DFT results

[HISS + transition-state theory with a kT/h prefactor] •N=Si2 center near the interface of Si3N4 on Si(001), 1.6 Å into the amorphous Si3N4 from interface 1, total charge +1, reaction: N-H + H in a bond of the channel → bare N + H2 (remark: one path at one site in one model; the atom ends bonded to another, not bare; not checked against measurements): decadic logarithm of the ZPVE-corrected rate constant of the reverse reaction in s⁻¹ at 125 °C = -3.7, decadic logarithm of the ZPVE-corrected rate constant of the reverse reaction in s⁻¹ at 400 °C = 3.3
[HSE06 + transition-state theory with a kT/h prefactor] oxygen atom at a regular site near the amorphous SiO2/amorphous InGaZnO4 interface, structural model 2, 5.7 Å into the amorphous SiO2 from interface 2, total charge +1, reaction: O-H → H on another O, sought towards the channel's middle (remark: one path at one site in one model; not checked against measurements): decadic logarithm of the ZPVE-corrected rate constant of the reverse reaction in s⁻¹ at 125 °C = 9.9, decadic logarithm of the ZPVE-corrected rate constant of the reverse reaction in s⁻¹ at 400 °C = 11.4
[HSE06 + transition-state theory with a kT/h prefactor] a regular O atom near the interface of amorphous Al2O3 on amorphous InGaZn4O7, 6.4 Å into the amorphous InGaZn4O7 from interface 1, total charge +1, reaction: O-H → H on another O, sought towards the channel's middle (remark: one path at one site in one model; the products have a lower arrangement; not checked against measurements): decadic logarithm of the ZPVE-corrected rate constant of the reverse reaction in s⁻¹ at 125 °C = 9.5, decadic logarithm of the ZPVE-corrected rate constant of the reverse reaction in s⁻¹ at 400 °C = 11.1
[RPBE + transition-state theory with a kT/h prefactor] Si-centred dangling bond with O₂Si back-bonds near the interface of SiO2 on Si(001), model #2, 0.9 Å into the amorphous SiO2 from interface 1, total charge 0, reaction: Si-H + HF → Si-F + H2 (remark: one path at one site in one model; not checked against measurements): decadic logarithm of the ZPVE-corrected rate constant of the reverse reaction in s⁻¹ at 125 °C = -21.5, decadic logarithm of the ZPVE-corrected rate constant of the reverse reaction in s⁻¹ at 400 °C = -7.2
[HISS + transition-state theory with a kT/h prefactor] O-vacancy defect near the interface of an amorphous HfO2 film on amorphous In3GaZn2O8, 0.5 Å into the amorphous In3GaZn2O8 from interface 2, total charge 0, reaction: the O vacancy + H2 → 2 H on its cations (remark: one path at one site in one model; may include a change elsewhere in the stack; a lower spin state wasn't relaxed; not checked against measurements): decadic logarithm of the ZPVE-corrected rate constant of the reverse reaction in s⁻¹ at 125 °C = -7.6, decadic logarithm of the ZPVE-corrected rate constant of the reverse reaction in s⁻¹ at 400 °C = 1.0
[r2SCAN+rVV10 + transition-state theory with a kT/h prefactor] regular Al-O bond near the interface of Al2O3 on Ga-terminated GaAs(001), 1.2 Å into the amorphous Al2O3 from interface 1, the upper cation-terminated (001) face of GaAs against Al2O3, total charge 0, reaction: Al-O + HF → Al-F + H-O (remark: one path at one site in one model; the bonds that change differ from those named; may include a change elsewhere in the stack; not checked against measurements): decadic logarithm of the ZPVE-corrected rate constant of the reverse reaction in s⁻¹ at 125 °C = -6.2, decadic logarithm of the ZPVE-corrected rate constant of the reverse reaction in s⁻¹ at 400 °C = 1.8
[HSE06 + transition-state theory with a kT/h prefactor] O-vacancy defect near the interface of an amorphous HfO2 film on amorphous InGaZn4O7, 0.6 Å into the amorphous InGaZn4O7 from interface 1, total charge 0, reaction: the O vacancy + H2 → 2 H on its cations (remark: one path at one site in one model; the H2 is bound to the site; the products have a lower arrangement; not checked against measurements): decadic logarithm of the ZPVE-corrected rate constant of the reverse reaction in s⁻¹ at 125 °C = -4.0, decadic logarithm of the ZPVE-corrected rate constant of the reverse reaction in s⁻¹ at 400 °C = 3.1
[HSE06 + transition-state theory with a kT/h prefactor] normal Si-Si linkage near the interface of Si-lattice-matched strained Si0.5Ge0.5(001) with SiO2, 1.6 Å into the Si0.5Ge0.5 from interface 1, total charge 0, reaction: Si-Si + HF → Si-F + H-Si (remark: one path at one site in one model; the products have a lower arrangement; not checked against measurements): decadic logarithm of the ZPVE-corrected rate constant of the reverse reaction in s⁻¹ at 125 °C = -7.6, decadic logarithm of the ZPVE-corrected rate constant of the reverse reaction in s⁻¹ at 400 °C = 1.0
[HISS + transition-state theory with a kT/h prefactor] silicon dangling bond back-bonded to one oxygen and two germanium atoms near the interface of HfO2/SiO2 on Si0.75Ge0.25(001) biaxially strained to match silicon, 0.4 Å into the Si0.75Ge0.25 from interface 4, the lower (001) face of Si0.75Ge0.25 against SiO2, total charge 0, reaction: among the atoms of Si-H + HCl, a step that breaks Si-H, O-H and Hf-Cl and forms Si-Cl and H-H (remark: one path at one site in one model; a more direct path may be much lower; the products have a lower arrangement; not checked against measurements): decadic logarithm of the ZPVE-corrected rate constant of the reverse reaction in s⁻¹ at 125 °C = -2.2, decadic logarithm of the ZPVE-corrected rate constant of the reverse reaction in s⁻¹ at 400 °C = 4.2
[LC-ωPBE + transition-state theory with a kT/h prefactor] Ge dangling bond bonded to two Si atoms and one Ge atom near the interface between SiO2 and fully relaxed Si0.75Ge0.25(001), 1.4 Å into the Si0.75Ge0.25 from interface 1, total charge 0, reaction: Ge• + H2 → Ge-H + H (remark: one path at one site in one model; the released atom ends up bonded, not free; an end point may not be fully relaxed; the same calculation in HSE06 missed its lab check): decadic logarithm of the ZPVE-corrected rate constant of the reverse reaction in s⁻¹ at 125 °C = 4.0, decadic logarithm of the ZPVE-corrected rate constant of the reverse reaction in s⁻¹ at 400 °C = 7.9
[r2SCAN + transition-state theory with a kT/h prefactor] Ga dangling bond backed by two As atoms and one O atom near the Al2O3 interface with the cation-terminated (001) face of In0.5Ga0.5As, 0.5 Å into the In0.5Ga0.5As from interface 2, the lower cation-terminated (001) face of In0.5Ga0.5As against Al2O3, total charge 0, reaction: Ga-H → bare Ga + H in a nearby bond (remark: one path at one site in one model; the bonds that change differ from those named; the products have a lower arrangement; not checked against measurements): decadic logarithm of the ZPVE-corrected rate constant of the reverse reaction in s⁻¹ at 125 °C = 10.8, decadic logarithm of the ZPVE-corrected rate constant of the reverse reaction in s⁻¹ at 400 °C = 11.9
[r2SCAN + transition-state theory with a kT/h prefactor] an N dangling bond (backed by two Si) near the interface of Si3N4 on the polar faces of GaN, 3.3 Å into the amorphous Si3N4 from interface 2, the N face, (000-1), of GaN against Si3N4, total charge 0, reaction: N-H → bare N + H on a nearby anion (remark: one path at one site in one model; not checked against measurements): decadic logarithm of the ZPVE-corrected rate constant of the reverse reaction in s⁻¹ at 125 °C = 9.0, decadic logarithm of the ZPVE-corrected rate constant of the reverse reaction in s⁻¹ at 400 °C = 10.9